Simulation summary

compound	space group	theory	result
orthorhombic Sc₂Au₈Ga	Immm	r2SCAN	EFG tensor eigenvalue Vzz for Sc -1.73 ×10²¹ V/m²; asymmetry parameter of the electric field gradient at Sc 0.57; Sc quadrupolar coupling constant CQ (absolute value) 9.21 MHz; highest nuclear quadrupole resonance frequency of scandium 1.91 MHz; EFG tensor eigenvalue Vzz for Ga 11.3 ×10²¹ V/m²; asymmetry parameter of the electric field gradient at Ga 0.25
monoclinic Ca₄PtZn	C2/c	r2SCAN	ΔHf -0.46 eV/atom
monoclinic LuMnF₇	P2₁/m	r2SCAN+U	hole band mass in a direction inclined at 2° to [001] 12 m_e; hole eff. mass (b direction) 13 m_e; hole eff. mass (2° from bc-plane normal) 17 m_e
rhombohedral Sc₄Ni₂PdAg	R3̄m	r2SCAN	n(Ag 4d) per atom summed over filled states 9.7; normalized first moment of the occupied Ag 4d projected density of states about EF -5.75 eV
monoclinic Y₂Rh₃Si₅	C2/c	r2SCAN	shear modulus G 72.5 GPa; Young's modulus of elasticity 188 GPa; Poisson's ratio 0.30; D_calc 6.40 g cm⁻³; bulk modulus 156 GPa; universal anisotropy index (5G_V/GR + KV/KR − 6) 0.31
orthorhombic CaAlAs	Pnma	r2SCAN	n(Al 3p) per atom summed over filled states 2.3; n(As 4s) per atom summed over filled states 1.6; normalized first moment of the occupied As 4s projected density of states about EF -11.58 eV; n(As 4p) per atom summed over filled states 4.4; normalized first moment of the occupied As 4p projected density of states about EF -3.23 eV
trigonal Ca₃Mn₂Cu₂P₄	P3̄m1	r2SCAN	shear modulus G 52.8 GPa; Young's modulus of elasticity 128 GPa; Poisson's ratio 0.21; D_calc 3.87 g cm⁻³; bulk modulus 72.9 GPa; universal anisotropy index (5G_V/GR + KV/KR − 6) 0.10
Y4BiAsTe2	P2/m	r2SCAN+rVV10	Y-4d N(EF) per eV per Y atom 0.69; Bi-6s N(EF) per eV per Bi atom 0.004; Bi-6p N(EF) per eV per Bi atom 0.097; As-4s N(EF) per eV per As atom 0.006; As-4p N(EF) per eV per As atom 0.060; Te-5s N(EF) per eV per Te atom 0.005
Pd8Pt2Al	C2/m	r2SCAN	⟨ε2^inter⟩ (800–2500 nm) 65
tetragonal LuCmV₂O₈	I4̄m2	r2SCAN	Cm magnetic moment 6.38 μB
tetragonal Li₂HgPb	P4/mmm	r2SCAN	mean atomic volume 20.0 Å³ per atom
monoclinic Y₆AsTe₂Se₃	C2/m	r2SCAN+rVV10	ρλ figure of merit along the worst transport axis 30.6 ×10⁻¹⁶ Ω m²
monoclinic HgHI	C2	r2SCAN+rVV10 shifted to the HSE06 gap	photon energy at which the direct absorption coefficient reaches 1 μm⁻¹ 2.81 eV; computed energy difference ΔE (absorption onset minus band gap) 0.07 eV; photon energy at which the direct absorption coefficient reaches 10 μm⁻¹ 3.06 eV; direct absorption coefficient at 589 nm 0.00 per μm; ideal solar cell efficiency for a 0.5 μm thick absorber with direct absorption only 6.8 %
Pd2CuSi4	R-3m	r2SCAN	average Bader volume per Pd atom 18.0 Å3; average Bader volume per Cu atom 12.5 Å3; average Bader volume per Si atom 14.4 Å3
monoclinic Ba₃Sn₂VO₉	C2/m	r2SCAN+U shifted to the HSE06 gap	photon energy at which the direct absorption coefficient reaches 1 μm⁻¹ 4.16 eV; computed energy difference ΔE (absorption onset minus band gap) 1.28 eV; photon energy at which the direct absorption coefficient reaches 10 μm⁻¹ 4.38 eV; direct absorption coefficient at 589 nm 0.00 per μm; ideal solar cell efficiency for a 0.5 μm thick absorber with direct absorption only 0.5 %
orthorhombic Co₄AlGe	Pmc2₁	r2SCAN	average partial charge on cobalt by Bader partitioning -0.47 e; average partial charge on aluminum by Bader partitioning 1.96 e; average partial charge on germanium by Bader partitioning -0.08 e
tetragonal RaMgGe	P4/nmm	r2SCAN	imaginary part of the dielectric constant due to interband transitions at 0.5 eV 5.3; imaginary part of the dielectric constant due to interband transitions at 0.75 eV 4.4; imaginary part of the dielectric constant due to interband transitions at 1 eV 4.7; imaginary part of the dielectric constant due to interband transitions at 1.25 eV 5.9; imaginary part of the dielectric constant due to interband transitions at 1.5 eV 8.4; imaginary part of the dielectric constant due to interband transitions at 2 eV 23
monoclinic Sr₆PtZn₂	P2₁/c	r2SCAN	computed SOC-corrected band gap 0.00 eV
orthorhombic RbTbZnTe₃	Cmcm	r2SCAN+rVV10	shear modulus G 13.2 GPa; Young's modulus of elasticity 33.3 GPa; Poisson's ratio 0.26; D_calc 5.66 g cm⁻³; bulk modulus 21.8 GPa; universal anisotropy index (5G_V/GR + KV/KR − 6) 3.3
monoclinic LuRhF₇	P2₁	r2SCAN	spontaneous magnetization 0.095 T
monoclinic K₃TlIn₂Cl₆	C2/m	r2SCAN+rVV10	energy separation ΔE to the next valence band 0.00 eV
monoclinic CsLiPuBr₅	C2/c	r2SCAN+U	net spin moment 0.62 μB/atom
hexagonal CaPt₂In	P6₃/mmc	r2SCAN	CIELAB lightness L* 77; CIE 1976 a* coordinate 1; CIELAB b* -1; C*ab 2
tetragonal Mg₄AuGa₃	P4/mmm	r2SCAN	400–700 nm absorption cross section per volume of a sphere in water in the small-particle limit 14 μm²/μm³; 700–1350 nm absorption cross section per volume of a sphere in water in the small-particle limit 0.75 μm²/μm³
ThGa2	I41/amd	r2SCAN	electronic density of states at the Fermi level N(EF) 0.13 per eV per atom
orthorhombic PtAu₅Zn₆	Immm	r2SCAN	ρλ figure of merit along the worst transport axis 10.4 ×10⁻¹⁶ Ω m²
orthorhombic Ba₅CaMg₆	Immm	r2SCAN	CIELAB lightness L* 79; CIE 1976 a* coordinate -2; CIELAB b* 1; C*ab 2
trigonal CuIrTeO₆	P3̄1c	r2SCAN	log-log slope of magnetic moment versus volume 0.02; bulk modulus 121 GPa
monoclinic MnRhZn	Cm	r2SCAN	average partial charge on manganese by Bader partitioning 0.69 e; average partial charge on rhodium by Bader partitioning -0.83 e; average partial charge on zinc by Bader partitioning 0.14 e
monoclinic Li₂ScNpSe₄	P2/m	r2SCAN shifted to the HSE06 gap	static index of refraction (electronic only) 2.74; optical dielectric constant 7.52; real part of the complex refractive index at 589 nm 3.04; static electronic birefringence 0.505; birefringence at 589 nm 0.909; photon energy at which the direct absorption coefficient reaches 1 μm⁻¹ 1.09 eV
monoclinic Zn₄(C₂O₄)(PO₄)₂·2H₂O	P2₁/c	r2SCAN+rVV10	C11 101 GPa; C12 40.0 GPa; C13 43.4 GPa; C22 131 GPa; C23 45.1 GPa; C33 96.7 GPa
hexagonal Tc₃Pd	P6₃/mmc	r2SCAN	average partial charge on technetium by Bader partitioning 0.21 e; average partial charge on palladium by Bader partitioning -0.64 e